Simulation summary

DFT (r2SCAN) run on monoclinic HfO2 [No. 14], nearest-neighbor La_Hf–F_i pair, charge -2 (remark: such values missed their lab check) finished: initial-state shift in O 1s core-electron binding energy (ΔCEBE) from its perfect-crystal value, for a single atom 3.0 Å from the defect center = -0.41 eV, initial-state shift in O 1s core-electron binding energy (ΔCEBE) from its perfect-crystal value, for a single atom 3.1 Å from the defect center = -0.60 eV, initial-state shift in O 1s core-electron binding energy (ΔCEBE) from its perfect-crystal value, for a single atom 3.3 Å from the defect center = -0.47 eV, initial-state shift in O 1s core-electron binding energy (ΔCEBE) from its perfect-crystal value, for a single atom 3.4 Å from the defect center = -0.55 eV, initial-state O 1s ΔBE referenced to the defect-free host (1 atom, distance to defect center 3.6 Å, algebraic minimum over 2 nonequivalent sites at that distance) = -0.61 eV, O 1s BE(defective) − BE(pristine), initial state only, single atom, higher-valued of 2 kinds of site at 3.6 Å from the defect centre = -0.55 eV
hybrid DFT (HSE06) run on hexagonal La2O3 [No. 164], nearest-neighbor N_O–Zr_La pair, charge +3, spin 1/2, on the O site with 4 La at a mean 2.39 Å, about C1 symmetry, nucleus: Zr with 5 O at 2.08 to 2.17 Å and 1 N at 2.25 Å, part of the defect, 2.25 Å from the atom with the most spin (remark: the isotropic part is numerically unsure by about 3 MHz; the isotropic part lacks core polarization) finished: ⁹¹Zr isotropic hyperfine coupling constant = 4.20 MHz
r2SCAN ΔSCF on r2SCAN+rVV10 geometries run on bare Mo(110), C atom (bonded to H and 2 C, and to Mo of the surface; C-C 1.43 to 1.47 Å, C-surface Mo 2.49 Å; one of 3 alike) of intact adsorbed SiPh(OMe)3, coverage 0.65 per nm² (remark: not checked against measurements) finished: core-level C 1s binding-energy shift (relative to C bonded to H and 2 C in gaseous SiPh(OMe)3, a mean over 3 such atoms, after adding the adsorbate-free surface's work function) = -0.82 eV, initial-state part of the C 1s shift (relative to C bonded to H and 2 C in gaseous SiPh(OMe)3, a mean over 3 such atoms, after adding the adsorbate-free surface's work function) = 1.93 eV, final-state (screening) part of the C 1s shift (relative to C bonded to H and 2 C in gaseous SiPh(OMe)3, a mean over 3 such atoms, after adding the adsorbate-free surface's work function) = -2.75 eV
rev-vdW-DF2//r2SCAN+rVV10 run on Si(100)-2×1 surface with one OH and one H per dimer and all OH groups aligned on one side of the row, reaction O-H* + Ti(NMe2)4 → O-Ti(NMe2)3* + HNMe2 (first ligand exchange), 1.18 nm² cell (remark: r2SCAN+rVV10 missed its lab check on barriers) finished: activation energy from the adsorbed state = 0.00 eV, transition state energy ETS referenced to the non-interacting reactants = -0.92 eV, back-reaction barrier from the surface-bound products = 1.03 eV, overall Ea (max. rise from any state to a later state, incl. desorption) = 0.59 eV
RPBE ΔSCF on r2SCAN+rVV10 geometries run on pristine Ir(111), F atom (bonded to Ta; 4.4 Å above the adsorbate-free surface's top heavy atom) of intact adsorbed TaF5, coverage 0.98 per nm² (remark: not checked against measurements; a charge-transfer final state, so the main line may lie higher) finished: ΔEB(F 1s) + Φ(adsorbate-free surface), relative to the average over 5 F bonded to Ta in gaseous TaF5 = -3.38 eV
hybrid DFT (HSE06) run on GaN (gallium nitride), nearest-neighbor Sc_Ga–Zn_Ga pair, charge 0, spin 1/2, about Cs symmetry, nucleus: Sc with 4 N at 2.06 Å, part of the defect, 5.05 Å from the atom with the most spin (remark: transition-metal guests' couplings missed their lab check) finished: ⁴⁵Sc HFC principal component Aii (smallest by absolute value) = 8.53 MHz, intermediate-magnitude principal value of the ⁴⁵Sc hyperfine tensor = 8.87 MHz, largest-magnitude principal value of the ⁴⁵Sc hyperfine tensor = 16.9 MHz, core contribution to the ⁴⁵Sc Fermi contact term = -1.07 MHz
DD-RSH-CAM run on rhombohedral Bi2Se3 [No. 166], Cr_Bi defect (remark: this method missed its lab check) finished: most positive thermodynamically stable charge state = 0.00 e, minimum stable charge state = -1 e
ωB97M-V/SMD//B3LYP-D4 run on aqueous oxidation of the Ge-Ge bond of GeH3-GeH3 (a cluster model of germanium) by ClO⁻, 3 further explicit waters, etchant at 1 mol/L, one-step oxidation (remark: this method missed its lab check) finished: free energy of the pre-reaction complex with respect to the isolated reactants at 25 °C = 32.1 kJ mol⁻¹, Gibbs energy of the transition state relative to the separated reactants (2 Ge-O bonds form, Ge-Ge breaks and O-Cl breaks, 25 °C) = 129.7 kJ/mol, ΔGPC relative to isolated reactants (T = 25 °C) = -311.2 kJ mol⁻¹